- Ca3Ga2Al3 (space group P63/mmc): r²SCAN ε<sub>2</sub> at 3 eV excluding the intraband (Drude) term 12, ε<sub>2</sub> at 5 eV excluding the intraband (Drude) term 6.0
- Y<sub>3</sub>HfSb<sub>5</sub> (space group P6<sub>3</sub>/mcm, #193): r2SCAN+rVV10 ε<sub>2</sub> at 0.5 eV excluding the intraband (Drude) term 24, ε<sub>2</sub> at 0.75 eV excluding the intraband (Drude) term 17, ε<sub>2</sub> at 1 eV excluding the intraband (Drude) term 19, ε<sub>2</sub> at 1.25 eV excluding the intraband (Drude) term 20, ε<sub>2</sub> at 1.5 eV excluding the intraband (Drude) term 22, ε<sub>2</sub> at 2 eV excluding the intraband (Drude) term 25
- TaRu5 (space group P-62m): r²SCAN ε<sub>2</sub> at 3 eV excluding the intraband (Drude) term 22, ε<sub>2</sub> at 5 eV excluding the intraband (Drude) term 13
- Pd<sub>6</sub>AgSb (space group P4/mmm, #123): r²SCAN ε<sub>2</sub> at 0.5 eV excluding the intraband (Drude) term 75, ε<sub>2</sub> at 0.75 eV excluding the intraband (Drude) term 65, ε<sub>2</sub> at 1 eV excluding the intraband (Drude) term 48, ε<sub>2</sub> at 1.25 eV excluding the intraband (Drude) term 35, ε<sub>2</sub> at 1.5 eV excluding the intraband (Drude) term 27, ε<sub>2</sub> at 2 eV excluding the intraband (Drude) term 20
- NbNiPd (space group Cmcm): r²SCAN ε<sub>2</sub> at 3 eV excluding the intraband (Drude) term 25, ε<sub>2</sub> at 5 eV excluding the intraband (Drude) term 9.9
- LaRhSi<sub>2</sub> (space group R-3m, #166): r²SCAN ε<sub>2</sub> at 0.5 eV excluding the intraband (Drude) term 51, ε<sub>2</sub> at 0.75 eV excluding the intraband (Drude) term 38, ε<sub>2</sub> at 1 eV excluding the intraband (Drude) term 30, ε<sub>2</sub> at 1.25 eV excluding the intraband (Drude) term 20, ε<sub>2</sub> at 1.5 eV excluding the intraband (Drude) term 13, ε<sub>2</sub> at 2 eV excluding the intraband (Drude) term 11
- Y<sub>3</sub>Zn<sub>2</sub>Al<sub>9</sub> (space group Immm, #71): r²SCAN ε<sub>2</sub> at 3 eV excluding the intraband (Drude) term 23, ε<sub>2</sub> at 5 eV excluding the intraband (Drude) term 6.2
- CrFe (space group P4/nmm): r²SCAN ε<sub>2</sub> at 0.5 eV excluding the intraband (Drude) term 21, ε<sub>2</sub> at 0.75 eV excluding the intraband (Drude) term 25, ε<sub>2</sub> at 1 eV excluding the intraband (Drude) term 27, ε<sub>2</sub> at 1.25 eV excluding the intraband (Drude) term 25, ε<sub>2</sub> at 1.5 eV excluding the intraband (Drude) term 32, ε<sub>2</sub> at 2 eV excluding the intraband (Drude) term 32
- La<sub>2</sub>Ru<sub>3</sub> (space group Fdd2, #43): r²SCAN ε<sub>2</sub> at 0.5 eV excluding the intraband (Drude) term 86, ε<sub>2</sub> at 0.75 eV excluding the intraband (Drude) term 46, ε<sub>2</sub> at 1 eV excluding the intraband (Drude) term 40, ε<sub>2</sub> at 1.25 eV excluding the intraband (Drude) term 38, ε<sub>2</sub> at 1.5 eV excluding the intraband (Drude) term 39, ε<sub>2</sub> at 2 eV excluding the intraband (Drude) term 30
- LaY<sub>5</sub>Au<sub>6</sub> (space group Cmmm, #65): r²SCAN ε<sub>2</sub> at 3 eV excluding the intraband (Drude) term 5.5, ε<sub>2</sub> at 5 eV excluding the intraband (Drude) term 7.1
- ordered Mg<sub>0.5</sub>Zn<sub>0.5</sub>Al<sub>2</sub> (space group Cmc2<sub>1</sub>, #36): r²SCAN ε<sub>2</sub> at 0.5 eV excluding the intraband (Drude) term 153, ε<sub>2</sub> at 0.75 eV excluding the intraband (Drude) term 82, ε<sub>2</sub> at 1 eV excluding the intraband (Drude) term 45, ε<sub>2</sub> at 1.25 eV excluding the intraband (Drude) term 29, ε<sub>2</sub> at 1.5 eV excluding the intraband (Drude) term 26, ε<sub>2</sub> at 2 eV excluding the intraband (Drude) term 28
- MnSbF<sub>2</sub> (space group R-3m, #166): r2SCAN+U+rVV10 ε<sub>2</sub> at 3 eV excluding the intraband (Drude) term 1.5, ε<sub>2</sub> at 5 eV excluding the intraband (Drude) term 1.6
- CuIn (space group P6/mmm, #191): r²SCAN ε<sub>2</sub> at 3 eV excluding the intraband (Drude) term 7.9, ε<sub>2</sub> at 5 eV excluding the intraband (Drude) term 5.1
- ScZnSi (space group P6<sub>3</sub>/mmc, #194): r²SCAN ε<sub>2</sub> at 3 eV excluding the intraband (Drude) term 13, ε<sub>2</sub> at 5 eV excluding the intraband (Drude) term 12
- TmZnAl (space group P6<sub>3</sub>/mmc, #194): r²SCAN ε<sub>2</sub> at 0.5 eV excluding the intraband (Drude) term 31, ε<sub>2</sub> at 0.75 eV excluding the intraband (Drude) term 14, ε<sub>2</sub> at 1 eV excluding the intraband (Drude) term 13, ε<sub>2</sub> at 1.25 eV excluding the intraband (Drude) term 27, ε<sub>2</sub> at 1.5 eV excluding the intraband (Drude) term 24, ε<sub>2</sub> at 2 eV excluding the intraband (Drude) term 11
- YIr3Al2 (space group P6/mmm): r²SCAN ε<sub>2</sub> at 3 eV excluding the intraband (Drude) term 9.4, ε<sub>2</sub> at 5 eV excluding the intraband (Drude) term 6.4